Computed values

DFT (r2SCAN) predicts that La on Hf's site in HfZrO4 in Pc (net spin 2 μB at charge +1 and 1 μB at charge 0) (remark: the same atoms are lower as another defect; such energies were too low in their lab check) has a vertical emission energy if radiative (electron capture at charge +1) of 3.54 eV.
hybrid DFT (HSE06) gives a complex of substitutional C on the O site and substitutional Sn on the Hf site (C_O–Sn_Hf) in m-hafnium oxide (4-fold Hf-coordinated O site, mean distance 2.20 Å, total magnetic moment 2 μB for q = 0 and 1 μB for q = -1, metastable configuration for q = 0) (remark: one charge is never the lowest (negative U); the host also self-traps holes; such energies were too low in their lab check) a vertical emission energy if radiative (hole capture at charge -1) of 1.64 eV and a vertical photoionization energy (hole release from charge 0) of 3.62 eV.